Simulation summary

La4Ir3Ga16 [P4/mmm]
functional: DFT (r2SCAN)
mean Bader effective charge QB of La: 1.33 e
mean Bader effective charge QB of Ir: -1.37 e
mean Bader effective charge QB of Ga: -0.08 e

NaLi2VS4 [I-42m, No. 121]
functional: DFT (r2SCAN)
mean Bader effective charge QB of Na: 0.87 e
mean Bader effective charge QB of Li: 0.89 e
mean Bader effective charge QB of V: 1.66 e
mean Bader effective charge QB of S: -1.08 e

Fr2MnI6 [Fm-3m, No. 225]
functional: r²SCAN+U+rVV10
mean Bader effective charge QB of Fr: 0.83 e
mean Bader effective charge QB of Mn: 1.19 e
mean Bader effective charge QB of I: -0.47 e

LaAgSe2 [P21/c, No. 14]
functional: r²SCAN+rVV10
mean Bader effective charge QB of Ag: 0.22 e
mean Bader effective charge QB of La: 1.85 e
mean Bader effective charge QB of Se: -1.03 e

Na4P3 [Cmcm, No. 63]
functional: DFT (r2SCAN)
mean Bader effective charge QB of Na: 0.82 e
mean Bader effective charge QB of P: -1.09 e

Li2TlGaO4 [I-42m, No. 121]
functional: DFT (r2SCAN)
mean Bader effective charge QB of Li: 0.89 e
mean Bader effective charge QB of Tl: 1.47 e
mean Bader effective charge QB of Ga: 1.88 e
mean Bader effective charge QB of O: -1.28 e

La2YSnN [P4/mmm]
functional: r²SCAN+rVV10
mean Bader effective charge QB of La: 1.26 e
mean Bader effective charge QB of Y: 1.49 e
mean Bader effective charge QB of Sn: -2.07 e
mean Bader effective charge QB of N: -1.94 e

Na2ZrSb2Se6 [C2/m, No. 12]
functional: r²SCAN+rVV10
mean Bader effective charge QB of Na: 0.86 e
mean Bader effective charge QB of Zr: 2.04 e
mean Bader effective charge QB of Sb: 1.09 e
mean Bader effective charge QB of Se: -0.99 e

Ti3V2Zn [P4/mmm, No. 123]
functional: DFT (r2SCAN)
mean Bader effective charge QB of Ti: 0.87 e
mean Bader effective charge QB of V: -0.70 e
mean Bader effective charge QB of Zn: -1.19 e

Nb2V3Fe [P63/mmc, No. 194]
functional: DFT (r2SCAN)
mean Bader effective charge QB of Nb: 0.53 e
mean Bader effective charge QB of V: 0.08 e
mean Bader effective charge QB of Fe: -1.31 e

Zr3Te [P42/n]
functional: DFT (r2SCAN)
mean Bader effective charge QB of Zr: 0.60 e
mean Bader effective charge QB of Te: -1.79 e

Y4Pt3Si [Pmm2]
functional: DFT (r2SCAN)
mean Bader effective charge QB of Y: 1.72 e
mean Bader effective charge QB of Pt: -1.85 e
mean Bader effective charge QB of Si: -1.35 e

Mg2InSn [P4/mmm, No. 123]
functional: DFT (r2SCAN)
mean Bader effective charge QB of Mg: 1.45 e
mean Bader effective charge QB of In: -1.22 e
mean Bader effective charge QB of Sn: -1.68 e

Ni5Pt [Cmmm]
functional: DFT (r2SCAN)
mean Bader effective charge QB of Ni: 0.14 e
mean Bader effective charge QB of Pt: -0.68 e

RbTlAl2Br8 [R-3, No. 148]
functional: r²SCAN+rVV10
mean Bader effective charge QB of Rb: 0.88 e
mean Bader effective charge QB of Tl: 0.74 e
mean Bader effective charge QB of Al: 2.36 e
mean Bader effective charge QB of Br: -0.79 e

Na2OsF6 [P-31m]
functional: DFT (r2SCAN)
mean Bader effective charge QB of Na: 0.91 e
mean Bader effective charge QB of Os: 2.37 e
mean Bader effective charge QB of F: -0.70 e

K3Mg2NiF9 [P-3m1]
functional: r²SCAN+U
mean Bader effective charge QB of K: 0.89 e
mean Bader effective charge QB of Mg: 1.79 e
mean Bader effective charge QB of Ni: 1.50 e
mean Bader effective charge QB of F: -0.86 e

Sr2PdZn4Ga3 [P-4m2]
functional: DFT (r2SCAN)
mean Bader effective charge QB of Sr: 1.38 e
mean Bader effective charge QB of Pd: -0.76 e
mean Bader effective charge QB of Zn: -0.17 e
mean Bader effective charge QB of Ga: -0.44 e

C4H5DyN2O7S [P21/c, No. 14]
functional: r²SCAN+rVV10
mean Bader effective charge QB of Dy: 2.32 e
mean Bader effective charge QB of C: 0.93 e
mean Bader effective charge QB of O: -1.37 e
mean Bader effective charge QB of N: -1.33 e
mean Bader effective charge QB of H: 0.42 e
mean Bader effective charge QB of S: 4.09 e

SrAl4O7 [C2/c, No. 15]
functional: DFT (r2SCAN)
mean Bader effective charge QB of Sr: 1.67 e
mean Bader effective charge QB of Al: 2.57 e
mean Bader effective charge QB of O: -1.70 e

YCrAl5 [P4/mmm, No. 123]
functional: DFT (r2SCAN)
mean Bader effective charge QB of Y: 1.36 e
mean Bader effective charge QB of Cr: -1.06 e
mean Bader effective charge QB of Al: -0.06 e

Ba2IClF2 [P4mm, No. 99]
functional: r²SCAN+rVV10
mean Bader effective charge QB of Ba: 1.64 e
mean Bader effective charge QB of I: -0.74 e
mean Bader effective charge QB of Cl: -0.82 e
mean Bader effective charge QB of F: -0.85 e

C15H11Br2MnN3 [C2/c, No. 15]
functional: r²SCAN+rVV10
mean Bader effective charge QB of Mn: 1.38 e
mean Bader effective charge QB of C: 0.20 e
mean Bader effective charge QB of N: -1.36 e
mean Bader effective charge QB of H: 0.10 e
mean Bader effective charge QB of Br: -0.71 e

LiV2B6 [P6/mmm, No. 191]
functional: DFT (r2SCAN)
mean Bader effective charge QB of Li: 0.86 e
mean Bader effective charge QB of V: 1.37 e
mean Bader effective charge QB of B: -0.60 e

C32H36Al2Cl2CrN2S2 [P-1, No. 2]
functional: r²SCAN+rVV10
mean Bader effective charge QB of Cl: -0.76 e

SmNi4Si [Cmmm, No. 65]
functional: DFT (r2SCAN)
mean Bader effective charge QB of Sm: 1.54 e
mean Bader effective charge QB of Ni: -0.40 e
mean Bader effective charge QB of Si: 0.05 e

Co(ClO4)2 [R-3, No. 148]
functional: r²SCAN+rVV10
mean Bader effective charge QB of Co: 1.52 e
mean Bader effective charge QB of Cl: 3.32 e
mean Bader effective charge QB of O: -1.02 e

C13H13BrN2O3 [P-1]
functional: r²SCAN+rVV10
mean Bader effective charge QB of C: 0.31 e
mean Bader effective charge QB of H: 0.10 e
mean Bader effective charge QB of O: -1.18 e
mean Bader effective charge QB of N: -0.85 e
mean Bader effective charge QB of Br: -0.09 e

Y3NbAl8 [R3m, No. 160]
functional: DFT (r2SCAN)
mean Bader effective charge QB of Y: 1.38 e
mean Bader effective charge QB of Nb: 0.20 e
mean Bader effective charge QB of Al: -0.54 e

Ti8C3N2 [C2/m, No. 12]
functional: DFT (r2SCAN)
mean Bader effective charge QB of Ti: 1.28 e
mean Bader effective charge QB of C: -2.13 e
mean Bader effective charge QB of N: -1.91 e

Rb2LiCaCl5 [Cmc21, No. 36]
functional: r²SCAN+rVV10
mean Bader effective charge QB of Rb: 0.86 e
mean Bader effective charge QB of Li: 0.90 e
mean Bader effective charge QB of Ca: 1.59 e
mean Bader effective charge QB of Cl: -0.84 e

Na2PtF6 [P321, No. 150]
functional: DFT (r2SCAN)
mean Bader effective charge QB of Na: 0.91 e
mean Bader effective charge QB of Pt: 2.03 e
mean Bader effective charge QB of F: -0.64 e